Formula & Space group & Case & measured & Functional & Remark & Result \\
\hline
monoclinic ordered Hf₀.₅Zr₀.₅O₂ & Pc & (Al_Hf + V_O) complex, atomically ordered alloy, global-minimum geometry for each charge state q & - & DD-r²SCAN & its two charges lie on unlike sites or axes; not checked against measurements & transition level above valence band (+1/0) 4.42 eV; pressure coefficient of the transition level's height above the valence band (+1/0) -42 meV/GPa; pressure coefficient of the transition level's depth below the conduction band (+1/0) 56 meV/GPa \\
complex of Fe_W and a nearby H adatom in unsupported monolayer 2H-WSe₂ & - & - & - & r²SCAN+rVV10 with spin–orbit coupling & the same atoms are lower as another defect; such values missed their lab check & transition level above valence band (-1/-2) 2.04 eV; transition level below conduction band (-1/-2) -0.63 eV; transition level relative to the vacuum level (-1/-2) -3.05 eV \\
o-HfO₂ & Pca2₁ & Cuᵢ & - & r²SCAN with HSE06 band edges & a lower state may be missing; less sure for a partly filled d or f shell; the carriers may be the host's own; the host's gap may be too narrow & transition level above valence band (+2/+1) 1.99 eV; transition level below conduction band (+2/+1) 4.10 eV; transition level above valence band (+1/-1) 4.62 eV; transition level below conduction band (+1/-1) 1.47 eV \\
α-Si₃N₄ & P31c & Ag_Si, 6c Wyckoff site, 4 N neighbors, mean distance 1.74 Å & - & HSE06 & less sure for a partly filled d or f shell; the host's gap may be too narrow & transition level above valence band (-2/-3) 3.42 eV; transition level below conduction band (-2/-3) 2.71 eV \\
4H-SiC & P6₃mc & K_C, lattice site of multiplicity 2 and Wyckoff letter b, bonded to 4 Si, bond lengths averaging 1.88 Å & - & HSE06 & a charge may not be stable; the host's gap may be too narrow & transition level above valence band (+1/0) 2.24 eV; transition level below conduction band (+1/0) 0.90 eV; transition level above valence band (0/-1) 2.44 eV; transition level below conduction band (0/-1) 0.70 eV \\
amorphous indium zinc oxide (1:2 In:Zn) with one O replaced by N & - & at the oxygen site with four indium nearest neighbours at 2.11, 2.13, 2.26 and 2.32 Å prior to defect formation & - & HSE06 & a learned potential made the glass; not checked against measurements, and a related check on crystals missed; one site in one model; includes a lasting rearrangement of the glass & transition level above valence band (+1/-1) 1.46 eV \\
molybdenite (MoS₂) & P6₃/mmc & Znᵢ & - & DD-RSH-CAM & a lower state may be missing; this method missed its lab check & transition level above valence band (+2/+1) 0.58 eV; transition level below conduction band (+2/+1) 0.89 eV; transition level above valence band (+1/0) 0.89 eV; transition level below conduction band (+1/0) 0.58 eV \\
monoclinic ZnGaInO₄ & P2/m & (Sn_Ga + V_O) complex, with an ordered cation distribution, O site with local environment 1 Ga + 3 In, mean neighbour distance 2.15 Å, net spin moment 0 μB when the charge is +3 and 1 μB when it is +2, in a metastable geometry when it is +2 & - & DD-r²SCAN & one charge is never the lowest (negative U); the pair isn't bound at some charges & transition level above valence band (+3/+2) 2.14 eV; transition level below conduction band (+3/+2) 1.94 eV \\
diamond cubic Si & - & Naᵢ & Si (Fd-3m): defect level below the conduction band 0.032 eV (for Na, donor, interstitial, ion-implanted, annealed 670 C) & r²SCAN with HSE06 band edges + a hydrogenic model with r²SCAN's band mass & a lower state may be missing & transition level above valence band (+1/0) 1.11 eV; transition level below conduction band (+1/0) 0.03 eV \\
cubic In₂O₃ & - & N_O, energetically preferred configuration in each charge state & - & r2SCAN & not checked against measurements & transition level above valence band (0/-1) 1.28 eV; pressure coefficient of the transition level's height above the valence band (0/-1) 5 meV/GPa; pressure coefficient of the transition level's depth below the conduction band (0/-1) 28 meV/GPa \\
α-Al₂O₃ & - & Re_Al & - & r²SCAN with HSE06 band edges & spin-orbit coupling matters here, and is left out; less sure for a partly filled d or f shell; an unsure finite-size correction; the host's gap may be too narrow & transition level above valence band (+3/+2) 1.29 eV; transition level below conduction band (+3/+2) 6.82 eV \\
W substituting for S in an isolated 2H-WS₂ monolayer biaxially stretched by 4% & - & - & - & HSE06 & a charge is only barely stable; such values missed their lab check & transition level above valence band (+1/0) 0.07 eV; transition level below conduction band (+1/0) 1.31 eV; transition level relative to the vacuum level (+1/0) -5.82 eV; transition level above valence band (0/-1) 1.34 eV; transition level below conduction band (0/-1) 0.04 eV; transition level relative to the vacuum level (0/-1) -4.55 eV \\